Computed values

HSE run on MgAl2O4 spinel (Fd-3m), interstitial W (remark: the guest may have taken a host atom's site) finished: shortest W–O bond length, q = +6 = 1.83 Å, shortest W–O bond length, q = +5 = 1.84 Å
DD-RSH-CAM run on cubic lanthanum(III) oxide, tungsten substitutional on lanthanum, substitutional on Wyckoff letter d (multiplicity 24), surrounded by 6 oxygen atoms averaging 2.45 Å away finished: shortest W–O bond length, q = +3 = 1.87 Å, displacement of W from the lattice site in charge state +3 = 0.06 Å, shortest W–O bond length, q = +2 = 1.88 Å, displacement of W from the lattice site in charge state +2 = 0.01 Å, shortest W–O bond length, q = +1 = 1.82 Å, displacement of W from the lattice site in charge state +1 = 0.83 Å